Relaxed structures from a DFT study of these cases:
- an O vacancy with added 2 F near the interface of monoclinic HfO2(001) on amorphous SiO2
- an O vacancy near the interface of monoclinic HfO2(001) on amorphous SiO2

They can include metastable forms and reference structures, such as a clean host or a free molecule. Learned potentials proposed many of the starting structures, and made any amorphous part.

A periodic cell (F2Hf50O177Si39, charge +2), relaxed in r2SCAN:
268
Lattice="11.4649 0 0 0.1224 11.5557 0 0 0 26.6217" pbc="T T T"
O 0.531 4.078 0.037
O 10.484 1.835 0.085
O 2.884 8.641 0.076
O 7.937 8.842 0.105
O 3.444 11.319 0.09
O 1.182 6.731 0.205
O 6.126 4.158 0.299
O 2.776 2.293 0.506
O 9.643 5.289 0.538
O 0.59 9.306 0.497
O 7.446 0.264 0.591
Hf 5.678 11.399 0.645
O 5.476 7.008 0.725
Hf 3.565 6.779 0.906
Hf 9.997 9.012 0.95
Hf 0.773 2.238 1.197
Hf 7.743 4.495 1.22
Hf 9.117 0.787 1.367
Hf 4.705 3.184 1.366
Hf 2.403 10.094 1.53
Hf 0.133 5.583 1.564
Hf 6.822 7.995 1.66
O 1.186 0.313 1.771
O 8.296 2.692 1.801
O 3.606 4.909 1.754
O 5.852 9.735 1.89
O 10.63 7.353 2.004
O 5.465 1.453 2.367
O 10.123 10.696 2.387
O 0.908 3.774 2.533
O 7.748 6.163 2.466
O 3.284 8.351 2.561
O 10.808 1.754 2.731
O 8.611 8.665 2.714
O 6.291 4.027 2.823
O 1.657 6.271 2.837
O 3.841 10.962 2.792
O 3.526 2.848 3.222
O 10.33 5.116 3.248
O 8.118 0.551 3.252
O 1.236 9.732 3.261
O 5.871 7.569 3.479
Hf 0.209 0 3.622
Hf 7.137 2.29 3.66
Hf 2.621 4.62 3.676
Hf 9.491 6.963 3.691
Hf 4.831 9.347 3.733
Hf 3.974 1.056 4.013
Hf 10.854 3.351 4.135
Hf 1.776 7.936 4.104
Hf 8.656 10.303 4.054
Hf 6.32 5.688 4.155
O 1.935 0.781 4.417
O 8.849 3.038 4.507
O 4.321 5.385 4.494
O 6.647 10.003 4.473
O 11.23 7.556 4.561
O 5.863 1.311 5.044
O 10.535 10.536 5.028
O 1.3 3.641 5.097
O 8.218 5.912 5.132
O 3.646 8.249 5.167
O 11.143 1.456 5.326
O 6.59 3.782 5.396
O 2.064 6.088 5.428
O 8.941 8.373 5.378
O 4.373 10.723 5.366
O 3.591 2.067 5.904
O 1.366 8.993 5.918
O 8.267 11.317 5.866
O 10.498 4.349 6.006
O 5.957 6.624 6.048
Hf 1.59 1.745 6.254
Hf 8.476 4.025 6.343
Hf 10.858 8.623 6.299
Hf 6.289 10.969 6.282
Hf 3.934 6.372 6.359
Hf 9.889 0.392 6.652
Hf 5.322 2.751 6.706
Hf 3.105 9.665 6.736
Hf 0.774 5.086 6.759
Hf 7.705 7.328 6.77
O 8.917 2.169 7.102
O 2.147 11.467 7.074
O 4.383 4.555 7.17
O 11.303 6.873 7.236
O 6.758 9.14 7.158
O 10.88 10.272 7.635
O 6.192 1.061 7.685
O 1.651 3.374 7.715
O 8.587 5.645 7.798
O 4.008 7.973 7.79
O 0.069 1.301 7.948
O 7.018 3.614 8.007
O 9.342 8.184 8.046
O 4.787 10.521 7.953
O 2.448 5.955 8.053
O 8.826 11.511 8.415
O 4.24 2.434 8.545
O 1.992 9.309 8.529
O 11.262 4.805 8.676
O 6.638 7.008 8.693
Hf 7.955 1.801 8.906
Hf 5.678 8.797 8.92
Hf 1.054 11.123 8.863
Hf 3.331 4.236 8.958
Hf 10.242 6.52 9.064
Hf 4.665 0.614 9.259
Hf 0.17 2.931 9.308
Hf 9.379 9.791 9.293
Hf 7.111 5.17 9.402
Hf 2.464 7.56 9.433
O 9.612 2.838 9.618
O 2.685 0.221 9.733
O 5.104 4.883 9.903
O 0.505 7.199 9.946
O 7.391 9.478 9.869
O 11.177 10.207 10.196
O 6.515 0.761 10.299
O 2.053 3.154 10.322
O 0.451 1.07 10.527
O 7.306 3.277 10.548
O 8.927 5.431 10.477
O 4.374 7.769 10.453
O 5.087 10.211 10.531
O 2.817 5.601 10.637
O 9.067 0.944 10.677
O 9.656 7.941 10.784
O 4.309 1.624 11.09
O 8.884 11.098 11.118
O 2.074 8.963 11.164
O 11.269 3.793 11.296
Hf 2.295 1.337 11.447
Hf 9.234 3.602 11.56
O 6.683 6.221 11.597
Hf 6.893 10.586 11.552
Hf 4.706 5.876 11.662
Hf 6.149 2.223 11.825
Hf 11.551 8.305 11.759
Hf 10.659 0.114 11.884
Hf 3.839 9.33 11.889
Hf 1.554 4.604 12.044
Hf 8.49 6.912 12.342
F 7.671 8.902 12.431
F 3.128 11.187 12.368
O 5.019 3.832 12.559
O 1.483 6.906 12.554
O 10.882 9.895 12.68
O 7.217 0.676 12.906
O 2.538 2.895 12.852
O 7.686 3.053 13.036
O 9.349 5.014 13.033
O 4.019 7.689 13.049
O 0.843 0.594 13.066
O 9.749 1.621 13.068
O 5.448 10.475 13.074
O 10.52 7.099 13.205
O 3.268 5.38 13.283
O 4.756 1.544 13.631
Si 3.986 3.055 13.591
Si 2.698 6.867 13.619
Si 8.277 1.698 13.731
O 0.473 4.801 13.659
Si 10.593 5.602 13.959
O 1.611 9.789 14.206
Si 5.054 0.007 14.278
O 8.064 7.033 14.28
Si 0.888 11.28 14.443
O 10.846 11.073 15.031
O 3.811 3.466 15.09
O 2.272 7.387 15.085
O 3.943 10.925 15.054
O 8.148 1.698 15.34
O 6.15 0.203 15.417
O 10.361 5.375 15.533
Si 1.582 8.792 15.527
O 8.943 9.204 15.481
O 1.603 0.429 15.644
Si 8.225 7.746 15.719
O 11.489 8.668 15.895
Si 10.341 9.832 15.977
Si 6.843 1.372 16.297
Si 2.935 11.108 16.301
O 5.924 2.707 16.439
O 6.761 7.899 16.356
Si 4.546 3.574 16.521
O 4.749 5.154 16.741
O 2.398 9.61 16.672
O 9.056 6.985 16.91
Si 10.244 5.9 17.071
O 3.478 0.337 17.521
O 0.167 6.595 17.526
O 10.222 10.375 17.471
O 3.48 2.989 17.566
O 4.573 7.706 17.612
O 7.149 0.783 17.759
Si 6.081 8.315 17.754
Si 4.199 6.149 17.909
O 6.291 9.904 17.857
O 2.62 5.996 18.091
O 9.981 4.755 18.219
Si 3.076 1.666 18.389
O 1.499 1.6 18.682
Si 1.209 6.393 18.748
Si 7 11.054 18.75
O 6.672 7.672 19.133
Si 10.048 10.582 19.06
O 4.991 5.654 19.224
O 8.45 10.648 19.361
O 10.699 0.376 19.471
O 1.365 7.748 19.593
O 3.984 1.694 19.699
Si 10.708 4.405 19.671
O 0.645 5.216 19.696
Si 0.367 1.458 19.844
O 11.038 2.852 19.909
O 10.753 9.364 19.863
O 5.922 11.321 19.917
Si 6.16 6.422 20.03
O 7.403 5.45 20.313
O 1.8 10.162 20.448
Si 0.733 8.931 20.471
Si 4.812 0.759 20.719
O 9.809 4.851 20.94
O 1.158 1.028 21.215
O 5.845 1.694 21.519
O 5.478 6.817 21.457
O 3.654 0.003 21.596
Si 8.337 5.001 21.556
Si 2.169 11.26 21.6
O 5.231 4.185 21.959
O 0.544 8.48 22.022
O 7.757 3.579 22.14
Si 6.254 2.992 22.363
Si 5.036 5.691 22.536
O 8.3 6.167 22.708
O 1.677 10.616 23.029
O 3.541 5.814 23.073
Si 0.728 9.318 23.393
O 5.987 5.815 23.844
O 6.061 2.482 23.901
Si 7.383 6.577 23.996
O 10.752 9.771 23.951
O 10.132 0.679 24.31
O 1.694 4.692 24.342
O 7.116 8.144 24.256
O 11.241 2.97 24.396
Si 3.212 5.168 24.528
O 8.262 10.41 24.492
O 3.528 1.417 24.576
O 1.33 8.387 24.576
O 10.686 5.481 24.751
Si 9.796 10.75 24.785
Si 4.802 2.425 24.885
O 4.118 3.878 24.931
Si 0.324 4.349 25.043
Si 11.088 1.598 25.183
O 8.119 6.001 25.335
Si 7.267 9.398 25.28
O 1.12 1.062 25.673
O 3.452 6.219 25.68
O 5.928 10.174 25.711
Si 9.67 6.194 25.776
Si 2.756 1.086 25.964
O 10.131 7.703 26.007
Si 1.383 8.21 26.173
O 5.207 1.821 26.363
O 9.966 10.761 26.41

A periodic cell (F2Hf50O177Si39, charge +2), relaxed in r2SCAN:
268
Lattice="11.4649 0 0 0.1224 11.5557 0 0 0 26.6217" pbc="T T T"
O 0.531 4.067 0.043
O 10.478 1.829 0.094
O 2.877 8.628 0.097
O 7.925 8.832 0.109
O 3.433 11.303 0.097
O 1.166 6.723 0.2
O 6.116 4.143 0.29
O 2.774 2.273 0.52
O 9.64 5.279 0.537
O 0.583 9.296 0.515
O 7.442 0.232 0.626
Hf 5.669 11.387 0.651
O 5.447 6.974 0.775
Hf 3.531 6.756 0.935
Hf 9.986 9.002 0.959
Hf 0.769 2.217 1.203
Hf 7.733 4.481 1.209
Hf 9.117 0.773 1.383
Hf 4.701 3.172 1.369
Hf 2.393 10.08 1.547
Hf 0.12 5.57 1.565
O 3.571 4.87 1.75
Hf 6.808 7.986 1.66
O 1.172 0.293 1.782
O 8.28 2.674 1.793
O 5.815 9.711 1.88
O 10.62 7.342 2.004
O 5.454 1.434 2.364
O 10.121 10.677 2.407
O 0.9 3.755 2.541
O 7.737 6.15 2.452
O 3.269 8.336 2.576
O 10.796 1.737 2.729
O 8.597 8.659 2.717
O 6.278 4.015 2.806
O 1.651 6.263 2.828
O 3.829 10.95 2.803
O 10.323 5.103 3.24
O 8.133 0.544 3.286
O 3.538 2.836 3.264
O 1.238 9.72 3.304
O 5.89 7.573 3.505
Hf 7.117 2.272 3.649
Hf 0.312 11.537 3.64
Hf 2.596 4.597 3.68
Hf 9.474 6.951 3.688
Hf 4.812 9.325 3.737
Hf 3.955 1.03 4.027
Hf 10.841 3.33 4.13
Hf 6.306 5.673 4.138
Hf 1.746 7.908 4.125
Hf 8.651 10.284 4.08
O 1.917 0.777 4.415
O 4.301 5.396 4.45
O 6.632 10.027 4.45
O 8.832 3.029 4.49
O 11.199 7.552 4.571
O 5.846 1.291 5.035
O 1.287 3.591 5.114
O 8.198 5.905 5.112
O 10.534 10.511 5.061
O 3.625 8.216 5.165
O 11.117 1.437 5.324
O 6.569 3.76 5.366
O 2.031 6.034 5.413
O 8.908 8.364 5.371
O 4.344 10.677 5.38
O 8.263 11.259 5.938
O 3.58 1.961 5.975
O 10.475 4.353 5.967
O 1.355 8.876 6.003
O 5.936 6.549 6.06
Hf 1.566 1.684 6.274
Hf 8.456 4.038 6.307
Hf 3.913 6.334 6.329
Hf 10.817 8.602 6.332
Hf 6.266 10.928 6.281
Hf 9.89 0.395 6.689
Hf 5.318 2.727 6.682
Hf 3.094 9.615 6.748
Hf 0.743 5.024 6.758
Hf 7.668 7.333 6.766
O 2.029 11.339 7.009
O 8.94 2.215 7.118
O 4.296 4.487 7.1
O 6.649 9.086 7.111
O 11.279 6.817 7.237
O 6.194 1.019 7.651
O 1.643 3.324 7.733
O 10.867 10.258 7.674
O 8.546 5.642 7.771
O 3.969 7.904 7.772
O 0.067 1.275 7.93
O 6.997 3.62 7.967
O 2.41 5.893 8.031
O 9.316 8.184 8.019
O 4.743 10.49 7.976
O 8.801 0.079 8.516
O 4.404 2.483 8.608
O 11.15 4.686 8.654
O 6.634 7.024 8.715
O 2.068 9.281 8.697
Hf 7.881 1.864 8.877
Hf 3.298 4.143 8.918
Hf 1.075 11.074 8.882
Hf 10.2 6.488 9.034
Hf 5.601 8.766 8.955
Hf 4.695 0.595 9.24
Hf 0.128 2.841 9.34
Hf 9.314 9.831 9.313
O 2.669 0.558 9.416
Hf 7.095 5.176 9.391
Hf 2.442 7.417 9.394
O 7.304 9.576 9.713
O 5.045 4.922 9.818
O 9.609 2.436 9.865
O 0.459 7.148 9.95
O 11.192 10.056 10.228
O 6.572 0.82 10.259
O 2.039 3.045 10.326
O 8.944 5.351 10.394
O 4.301 7.693 10.424
O 0.396 0.959 10.491
O 7.29 3.286 10.514
O 2.711 5.52 10.616
O 5.025 10.192 10.606
O 9.532 7.917 10.7
O 4.302 1.439 11.142
F 2.225 10.57 11.098
O 8.93 10.946 11.117
O 11.284 3.759 11.309
Hf 2.285 1.185 11.409
Hf 4.694 5.909 11.544
O 6.672 6.08 11.534
Hf 9.207 3.633 11.576
O 2.022 8.406 11.578
Hf 7.04 10.471 11.593
Hf 11.28 8.347 11.677
Hf 10.571 0.023 11.818
Hf 6.129 2.18 11.788
Hf 1.609 4.427 11.986
Hf 3.839 9.645 12.099
O 4.924 3.794 12.44
Hf 8.307 7.021 12.4
O 7.456 8.754 12.368
O 1.597 7.357 12.511
O 9.648 1.656 12.816
O 10.888 9.899 12.761
O 7.22 0.678 12.882
O 2.536 2.795 12.878
F 3.273 11.482 12.892
O 0.759 0.595 13.038
O 7.618 3.087 13.011
O 9.454 4.926 13.08
O 4.087 7.899 13.121
O 5.466 10.507 13.134
O 3.265 5.534 13.164
O 10.407 7.17 13.151
O 0.64 5.232 13.484
Si 4.011 3.011 13.567
O 4.862 1.588 13.717
Si 8.25 1.728 13.659
Si 2.85 7.001 13.66
Si 10.621 5.693 13.907
O 1.676 9.82 14.204
Si 5.106 0.03 14.347
O 8.051 6.912 14.361
Si 0.907 11.306 14.421
O 3.877 3.61 15.011
O 2.297 7.405 15.104
O 10.89 11.076 15.072
O 4.078 10.91 15.226
O 8.229 1.749 15.277
O 6.271 0.222 15.416
O 8.966 9.155 15.444
O 10.523 5.418 15.492
Si 1.594 8.821 15.523
O 1.674 0.463 15.587
Si 8.244 7.707 15.748
O 11.498 8.64 15.831
Si 10.351 9.803 15.954
Si 6.931 1.429 16.262
Si 2.943 11.13 16.342
O 5.978 2.749 16.372
O 6.804 7.897 16.418
Si 4.601 3.624 16.461
O 2.354 9.643 16.696
O 4.795 5.195 16.751
O 9.105 6.945 16.909
Si 10.323 5.895 17.044
O 3.527 2.985 17.467
O 0.212 6.622 17.544
O 10.214 10.291 17.464
O 3.411 0.341 17.609
O 4.596 7.753 17.626
O 7.228 0.853 17.733
Si 6.104 8.368 17.785
O 6.343 9.957 17.841
Si 4.234 6.189 17.916
O 2.657 6.015 18.103
O 10.051 4.732 18.175
Si 3.087 1.739 18.386
O 1.512 1.761 18.687
Si 7.045 11.124 18.723
Si 1.243 6.394 18.767
Si 10.077 10.589 19.042
O 5.017 5.702 19.236
O 6.665 7.753 19.189
O 10.769 0.382 19.37
O 8.484 10.713 19.359
O 1.378 7.739 19.628
O 4.006 1.797 19.692
Si 10.725 4.409 19.659
O 0.679 5.194 19.689
Si 0.379 1.494 19.824
O 10.995 2.852 19.946
O 10.771 9.389 19.883
O 5.938 11.409 19.858
Si 6.166 6.478 20.059
O 7.41 5.504 20.323
O 1.826 10.159 20.444
Si 0.749 8.939 20.484
Si 4.825 0.822 20.686
O 9.814 4.897 20.906
O 1.162 1.03 21.187
O 3.667 0.042 21.545
O 5.863 1.721 21.517
O 5.474 6.846 21.487
Si 8.35 5.033 21.551
Si 2.187 11.274 21.58
O 5.234 4.204 21.957
O 0.559 8.498 22.036
O 7.766 3.61 22.134
Si 6.264 3.018 22.366
Si 5.036 5.702 22.55
O 8.317 6.184 22.718
O 1.703 10.637 23.018
O 3.543 5.821 23.092
Si 0.752 9.343 23.4
O 6.061 2.498 23.901
O 5.997 5.807 23.852
Si 7.388 6.579 24.002
O 10.776 9.794 23.962
O 10.118 0.686 24.323
O 1.693 4.692 24.348
O 7.109 8.143 24.261
O 11.24 2.969 24.402
Si 3.21 5.166 24.543
O 8.271 10.398 24.498
O 3.527 1.409 24.583
O 1.346 8.411 24.587
O 10.686 5.479 24.756
Si 9.8 10.751 24.797
Si 4.802 2.421 24.887
O 4.111 3.87 24.938
Si 0.324 4.346 25.05
Si 11.083 1.599 25.192
O 8.117 5.999 25.343
Si 7.265 9.396 25.283
O 1.116 1.06 25.682
O 3.448 6.211 25.7
O 5.928 10.178 25.705
Si 9.669 6.191 25.779
Si 2.755 1.074 25.97
O 10.124 7.703 26.008
Si 1.379 8.207 26.181
O 5.207 1.807 26.362
O 9.964 10.756 26.423

A periodic cell (F2Hf50O177Si39), relaxed in r2SCAN:
268
Lattice="11.4649 0 0 0.1224 11.5557 0 0 0 26.6217" pbc="T T T"
O 0.512 4.064 0.031
O 10.475 1.819 0.078
O 2.864 8.626 0.075
O 7.918 8.85 0.101
O 3.427 11.302 0.07
O 1.144 6.719 0.181
O 6.107 4.147 0.267
O 2.753 2.277 0.484
O 9.645 5.274 0.54
O 0.571 9.3 0.483
O 7.432 0.245 0.596
O 5.438 7.003 0.726
Hf 5.656 11.399 0.674
Hf 3.53 6.769 0.944
Hf 9.977 9.011 0.955
Hf 0.759 2.22 1.201
Hf 7.722 4.487 1.196
Hf 9.1 0.783 1.378
Hf 4.697 3.178 1.364
Hf 2.386 10.085 1.532
Hf 0.121 5.569 1.569
O 3.591 4.886 1.738
Hf 6.802 7.981 1.653
O 1.172 0.302 1.757
O 8.284 2.686 1.772
O 5.829 9.718 1.866
O 10.62 7.348 1.979
O 5.453 1.435 2.342
O 7.728 6.155 2.424
O 10.11 10.684 2.373
O 0.899 3.757 2.524
O 3.271 8.345 2.552
O 10.794 1.737 2.719
O 8.596 8.661 2.689
O 6.272 4.012 2.786
O 1.667 6.262 2.808
O 3.838 10.957 2.759
O 3.519 2.836 3.21
O 10.324 5.109 3.223
O 8.12 0.554 3.256
O 1.225 9.723 3.251
O 5.863 7.568 3.464
Hf 0.318 11.549 3.637
Hf 7.122 2.289 3.659
Hf 2.603 4.604 3.685
Hf 9.478 6.961 3.679
Hf 4.817 9.34 3.73
Hf 3.954 1.042 4.015
Hf 10.845 3.342 4.138
Hf 6.296 5.675 4.138
Hf 1.758 7.923 4.116
Hf 8.65 10.294 4.067
O 1.921 0.767 4.398
O 6.636 10.021 4.428
O 8.838 3.026 4.478
O 4.303 5.364 4.464
O 11.214 7.54 4.542
O 5.849 1.305 5.013
O 10.529 10.537 5.022
O 1.298 3.621 5.086
O 8.198 5.915 5.071
O 3.635 8.233 5.149
O 11.136 1.454 5.32
O 8.929 8.38 5.317
O 4.354 10.71 5.334
O 6.578 3.768 5.352
O 2.055 6.067 5.411
O 3.58 2.038 5.89
O 10.486 4.369 5.943
O 1.347 8.972 5.902
O 8.261 11.295 5.894
O 5.931 6.589 6.003
Hf 1.577 1.724 6.275
Hf 8.461 4.038 6.317
Hf 10.828 8.607 6.309
Hf 6.262 10.955 6.269
Hf 3.918 6.341 6.367
Hf 9.884 0.397 6.694
Hf 5.307 2.736 6.704
Hf 7.679 7.338 6.732
Hf 3.09 9.629 6.738
Hf 0.764 5.044 6.774
O 2.147 11.437 7.048
O 8.972 2.224 7.115
O 4.368 4.525 7.149
O 6.7 9.127 7.075
O 11.325 6.856 7.217
O 6.186 1.026 7.641
O 10.877 10.257 7.623
O 1.643 3.331 7.701
O 8.558 5.655 7.702
O 3.988 7.934 7.768
O 0.086 1.271 7.929
O 7.005 3.585 7.944
O 9.319 8.19 7.943
O 4.759 10.502 7.921
O 2.442 5.899 8.053
O 8.796 0.054 8.493
O 4.254 2.405 8.541
O 1.988 9.269 8.507
O 11.159 4.698 8.592
O 6.618 7.017 8.589
Hf 7.896 1.847 8.877
Hf 5.66 8.79 8.908
Hf 1.069 11.089 8.856
Hf 3.344 4.213 8.995
Hf 10.214 6.518 9.029
Hf 4.68 0.568 9.271
Hf 0.124 2.891 9.335
Hf 9.367 9.773 9.331
Hf 7.101 5.209 9.371
Hf 2.467 7.513 9.47
O 2.68 0.198 9.724
O 7.375 9.487 9.735
O 9.624 2.399 9.855
O 5.091 4.853 9.872
O 0.541 7.042 9.934
O 6.552 0.812 10.238
O 11.236 10.153 10.183
O 2.013 3.134 10.308
O 9.019 5.259 10.252
O 4.422 7.756 10.444
O 0.434 1.008 10.513
O 7.311 3.258 10.498
O 9.721 7.958 10.547
O 5.119 10.215 10.493
O 2.847 5.594 10.676
O 4.27 1.577 11.081
O 2.077 8.88 11.123
O 8.937 10.933 11.119
O 11.24 3.847 11.245
O 6.798 6.11 11.229
Hf 2.245 1.326 11.449
Hf 9.195 3.655 11.533
Hf 7.039 10.432 11.586
Hf 4.815 5.89 11.722
Hf 11.456 8.222 11.692
Hf 6.109 2.182 11.765
Hf 3.846 9.348 11.841
Hf 10.716 11.53 11.794
Hf 1.512 4.639 12.05
F 3.021 11.152 12.345
O 4.969 3.834 12.474
O 7.49 8.753 12.457
O 1.38 6.879 12.57
Hf 8.031 6.917 12.747
O 10.981 9.843 12.69
O 9.632 1.622 12.793
O 7.176 0.647 12.863
O 2.501 2.903 12.851
O 7.584 3.048 13.004
O 3.893 7.751 13.032
O 5.38 10.519 13.037
O 0.761 0.628 13.068
O 9.225 4.956 13.109
O 10.329 7.091 13.136
O 3.206 5.388 13.314
F 6.03 6.304 13.416
Si 3.964 3.102 13.55
O 4.745 1.594 13.601
Si 8.232 1.688 13.616
O 0.359 4.813 13.631
Si 2.633 6.879 13.602
Si 10.478 5.626 13.943
Si 5.024 0.047 14.223
O 1.585 9.83 14.241
Si 0.826 11.302 14.423
O 8.207 6.95 14.693
O 3.891 11.05 15.036
O 10.769 11.079 14.995
O 3.848 3.51 15.064
O 2.209 7.398 15.081
O 8.177 1.674 15.241
O 6.123 0.227 15.38
Si 1.57 8.817 15.531
O 10.358 5.444 15.566
O 1.503 0.43 15.68
O 8.916 9.26 15.794
O 11.484 8.718 15.968
Si 8.322 7.753 16.053
Si 10.365 9.907 16.058
Si 6.872 1.388 16.21
Si 2.884 11.141 16.282
O 5.973 2.735 16.4
Si 4.587 3.591 16.486
O 6.845 7.811 16.657
O 2.428 9.618 16.664
O 4.784 5.164 16.778
Si 10.362 5.889 17.122
O 9.226 7.035 17.205
O 3.417 0.339 17.536
O 3.526 2.983 17.535
O 0.34 6.511 17.511
O 10.416 10.57 17.515
O 7.204 0.813 17.683
O 4.569 7.73 17.717
Si 6.051 8.383 17.911
O 6.263 9.973 17.864
Si 4.279 6.144 17.967
O 10.106 4.737 18.28
O 2.726 5.933 18.264
Si 3.087 1.689 18.381
O 1.516 1.679 18.733
Si 7.046 11.118 18.703
Si 1.296 6.405 18.804
Si 10.116 10.679 19.089
O 5.141 5.672 19.247
O 8.5 10.694 19.302
O 6.595 7.87 19.361
O 10.719 0.462 19.616
O 1.412 7.819 19.557
O 4.005 1.711 19.692
Si 10.774 4.46 19.766
O 0.68 5.318 19.827
Si 0.429 1.521 19.932
O 10.796 9.433 19.877
O 6.007 11.403 19.903
O 11.13 2.924 20.063
Si 6.183 6.515 20.137
O 7.466 5.595 20.398
Si 0.779 8.981 20.46
O 1.849 10.211 20.453
Si 4.86 0.797 20.704
O 9.835 4.898 21.012
O 1.253 1.069 21.276
O 5.875 1.742 21.514
O 5.436 6.843 21.542
O 3.73 0.008 21.595
Si 8.366 5.063 21.627
Si 2.242 11.279 21.625
O 5.216 4.205 21.97
O 0.595 8.505 22.004
O 7.753 3.636 22.166
Si 6.256 3.03 22.381
Si 5.01 5.69 22.59
O 8.318 6.193 22.809
O 1.743 10.612 23.04
O 3.512 5.816 23.106
Si 0.762 9.329 23.387
O 6.048 2.501 23.907
O 5.977 5.78 23.887
O 10.78 9.797 23.916
Si 7.351 6.577 24.067
O 10.103 0.678 24.3
O 1.651 4.698 24.336
O 7.051 8.138 24.292
O 11.218 2.959 24.39
O 8.269 10.37 24.461
O 3.517 1.403 24.563
Si 3.168 5.16 24.556
O 1.329 8.381 24.569
O 10.635 5.46 24.746
Si 9.795 10.737 24.77
Si 4.781 2.42 24.887
O 4.077 3.863 24.918
Si 0.286 4.34 25.047
Si 11.072 1.584 25.179
Si 7.247 9.412 25.289
O 8.078 6.004 25.411
O 1.105 1.035 25.637
O 3.419 6.201 25.706
O 5.92 10.21 25.695
Si 9.653 6.192 25.794
Si 2.737 1.068 25.951
O 10.104 7.707 25.983
Si 1.366 8.2 26.171
O 5.189 1.814 26.355
O 9.958 10.746 26.388
